[vdW-DF2] TiRhPtZn (space group I-4m2), (100) surface, 8.0 Å film (remark: doubtful: it includes the strain energy of another functional's geometry): specific surface energy = 1.46 J/m2
[PET-OMAD-S (machine-learned potential)] InGa3P2As2 (space group Cm, no. 8), (0 1 0)-oriented surface, 6.0 Å thick: specific surface energy = 0.73 J/m2
[HSE06 hybrid DFT] NbW2AlN4 (space group P3m1, no. 156), (11-20)-oriented surface, 7.5 Å thick (remark: doubtful: it includes the strain energy of another functional's geometry): specific surface energy = 1.30 J/m2
[rMS-RPBEl] VCrFeSi (space group F-43m, no. 216), (1 1 0)-oriented surface, 6.0 Å thick (remark: doubtful: it includes the strain energy of another functional's geometry): specific surface energy = 2.49 J/m2
[BLYP] NbVC (space group Pnma, no. 62), (1 0 0)-oriented surface, 15.7 Å thick (remark: doubtful: it includes the strain energy of another functional's geometry): specific surface energy = 2.39 J/m2
[r2SCAN meta-GGA] AuCu2Zn (space group Pmm2), (110) surface, 10.8 Å film: specific surface energy = 1.16 J/m2
[HSE06 hybrid DFT] Cu2Al (space group P-3m1, no. 164), (11-20)-oriented surface, 8.2 Å thick (remark: doubtful: it includes the strain energy of another functional's geometry): specific surface energy = 1.37 J/m2
[HSE06 hybrid DFT] post-perovskite NaCoF3, (1 1 0)-oriented surface, 5.7 Å thick: specific surface energy = 0.54 J/m2